Simulation summary

compound, system, functional, remark, energy difference between the polarities (polarized up minus down) [J/m²]
short-circuited Pt(001)/PbTiO3(001)/Pt(001) capacitor with a tetragonal P4mm film, "17 cation planes thick, ending in PbO, fcc Pt strained to fit the film, single domain, with Ba in place of all the outermost cations at its top interface", r2SCAN+rVV10, not checked against measurements; an interface reacted, 0.04
Al(111)/wz-Al0.67Sc0.33N(0001)/Al(111) heterostructure under short-circuit conditions, "8 cation planes thick, ordered alloy with zigzag chains of the rarer cation, fcc Al strained to fit the film, abrupt single-domain model, with 1 N removed and 1 O added for each outermost cation at its top interface", LDA on r2SCAN+rVV10 geometries, not checked against measurements; an electrode reconstructed, 0.11
Pt(111)/wz-Al0.67Sc0.33N(0001)/Pt(111) heterostructure under short-circuit conditions, "8 cation planes thick, ordered alloy with zigzag chains of the rarer cation, fcc Pt strained to fit the film, abrupt single-domain model, with Al in place of all the outermost cations at its top interface", spin-polarized r2SCAN+rVV10 on geometries relaxed without spin, not checked against measurements, 0.15
"shorted BaTiO3 FeCAP (P4mm phase, (001) orientation) with RuO2-terminated SrRuO3(001) on both sides", "17 cation planes thick, ending in BaO, cubic perovskite SrRuO3 strained to fit the film, abrupt single-domain model, with Pb in place of all the outermost cations at its top interface", spin-polarized r2SCAN+rVV10 on geometries relaxed without spin, not checked against measurements, 0.03
a shorted capacitor of tetragonal (P4mm) PbTiO3 (001) between RuO2-ended SrRuO3(001) electrodes, "17 cation planes thick, ending in PbO, cubic perovskite SrRuO3 strained to fit the film, abrupt single-domain model, with Ba in place of all the outermost cations at its top interface", RPBE on r2SCAN+rVV10 geometries, not checked against measurements, 0.35